Formula, System, Method, Remark, Result
"TiN (100), bare", "reaction Hf(MeCp)2Me2 → Hf(MeCp)2Me* + Me* (Hf(MeCp)2Me2 = dimethylbis(methylcyclopentadienyl)hafnium), 1.78 nm² cell", r2SCAN+rVV10, not checked against measurements, "reaction energy (from the separated reactants to the adsorbed products, with the surface annealed) -0.90 eV"
bare rhodium(111), "reaction C5H14NSi* → CH2* + C4H12NSi* at a full inhibitor layer of (dimethylamino)trimethylsilane (bound by SiMe3(NMe2) → SiC5H14N* + ½ H2; 2.0 per nm²), 0.99 nm² cell", RPBE//r2SCAN+rVV10, r2SCAN+rVV10 missed its lab check on layers' densities and losses; its electronic state is in doubt; r2SCAN+rVV10's magnetism here may be an artefact; the products may lie far above their lowest places, reaction energy (to the adsorbed products) -0.12 eV
amorphous HfO2 with 6.7 OH/nm², "reaction Hf(NEtMe)4 → HfC12H32N4(H)* (in which the surface's O-H bond parts, with what it took from the surface in brackets; Hf(NEtMe)4 = tetrakis(ethylmethylamido)hafnium), 1.19 nm² cell", r2SCAN+rVV10, one patch of a glass that a learned potential made, N-H distance at the transition state (a bond that the reaction forms) 1.40 Å; O-H distance at the transition state (a bond that the reaction breaks) 1.14 Å; lower bound on the transition state's imaginary frequency 465 cm-1
bare Ru(0001), "reaction [C4H6O2]H* + RuO4 → [C4H6O2]ORuO2(OH)* at a full inhibitor layer of butanoic acid (bound by nPrCOOH → C4H7O2* + ½ H2; 6.3 per nm²), less one molecule per cell,, 1.57 nm² cell", r2SCAN+rVV10, an unconfirmed saddle, Bader charge of the reacting C atom at the transition state -0.07 e; Bader charge of the reacting H atom at the transition state 0.47 e